Simulation summary

Within B3LYP-D4/C-PCM, the second transition state in the aqueous cleavage of the B-O bond of B(OH)2-OPO(OH)2 (a cluster model of borophosphosilicate glass) by HF with H3O⁺ (3 further explicit waters, etchant at 1 mol/L, its parts already together, associative path; at this point: B-O breaks) is found to have a B-O distance (bond to the leaving group) of 2.031 Å and a magnitude of the imaginary frequency of 182 cm-1. Within B3LYP-D4/C-PCM, the first transition state (TS1) for HF<sub>2</sub>⁻ attack on B(OH)<sub>2</sub>-OB(OH)<sub>2</sub> (a cluster representing B<sub>2</sub>O<sub>3</sub>) leading to B–O bond rupture in water (3 further explicit waters, etchant at 1 mol/L, associative path; at this point: B-F forms and H transfer) is found to have a B-O distance (bond to the leaving group) of 1.414 Å, a magnitude of the imaginary frequency of 260 cm-1, a B-F distance (forming bond) of 1.925 Å and an angle between the forming bond and the bond to the leaving group of 100 degrees. Within B3LYP-D4/C-PCM, the second transition state in the aqueous cleavage of the B-O bond of B(OH)2-OSi(OH)3 (a cluster model of borosilicate glass) by water (helped by F⁻) (3 further explicit waters, etchant at 1 mol/L, associative path; at this point: H transfer) is found to have a B-O distance (bond to the leaving group) of 1.457 Å and a magnitude of the imaginary frequency of 651 cm-1. Within B3LYP-D4/C-PCM, the first transition state in the aqueous cleavage of the B-O bond of B(OH)2-OSi(OH)3 (a cluster model of borosilicate glass) by water (helped by H2PO4⁻) (3 further explicit waters, etchant at 1 mol/L, associative path; at this point: B-O forms) is found to have a B-O distance (bond to the leaving group) of 1.391 Å, a magnitude of the imaginary frequency of 241 cm-1, a B-O distance (forming bond) of 1.969 Å and an angle between the forming bond and the bond to the leaving group of 99 degrees. gaseous BOI⁻ (doublet, anion of: iodooxoboron) was studied in ωB97X-D3(BJ), where its B-O distance equals 1.230 Å, its B-I distance equals 2.504 Å and its I-B-O angle equals 131 degrees. Within B3LYP-D4/C-PCM, the first intermediate in the aqueous cleavage of the B-O bond of B(OH)2-OSi(OH)3 (a cluster model of borosilicate glass) by HF with H3O⁺ (3 further explicit waters, etchant at 1 mol/L, its parts already together, associative path; at this point: adduct) is found to have a B-O distance (bond to the leaving group) of 1.468 Å, a B-F distance (new bond) of 1.436 Å and an angle between the new bond and the bond to the leaving group of 109 degrees. the first intermediate in the aqueous cleavage of the B-O bond of BF2-OSi(OH)3 (a cluster model of borosilicate glass) by water (3 further explicit waters, in pure water, associative path; at this point: adduct) was studied in B3LYP-D4/C-PCM, where its B-O distance (bond to the leaving group) equals 1.426 Å. the second intermediate in the aqueous cleavage of the B-O bond of B(OH)2-OSi(OH)3 (a cluster model of borosilicate glass) by water (helped by H3PO4) (3 further explicit waters, etchant at 1 mol/L, associative path; at this point: adduct) was studied in B3LYP-D4/C-PCM, where its B-O distance (bond to the leaving group) equals 1.603 Å. Within ωB97X-D3(BJ), the transition state of the gas-phase ligand exchange Co(acac)2 + BH3 → CoH(acac) + BH2OC(CH3)(CHC(CH3)(O)) (quartet path, step 2 of 2; acac: acetylacetonate) is found to have a B-O distance (bond that the reaction forms) of 1.45 Å and a B-O Mayer bond order (bond that the reaction forms) of 1.00. Within ωB97X-D3(BJ), an intermediate of the gas-phase ligand exchange Rh(acac)3 + BH3 → RhH(acac)2 + BH2OC(CH3)(CHC(CH3)(O)) (singlet, with both the old and the new bonds; acac: acetylacetonate) is found to have a B-O distance (bond that the reaction forms) of 1.48 Å and a B-O Mayer bond order (bond that the reaction forms) of 0.87. gaseous [B(OSiMe3)3]2 was studied in PBE0-D3(BJ), where its B-O distance (centre to ligand) equals 1.363 Å, its intrinsic atomic orbital charge on the central B equals 0.66 e, its Bader charge on the central B equals 2.40 e and its distance between the two central atoms equals 4.679 Å. the first intermediate in the aqueous cleavage of the B-O bond of B(OH)2-OPO(OH)2 (a cluster model of borophosphosilicate glass) by water (3 further explicit waters, in pure water, associative path; at this point: adduct) was studied in B3LYP-D4/C-PCM, where its B-O distance (bond to the leaving group) equals 1.481 Å.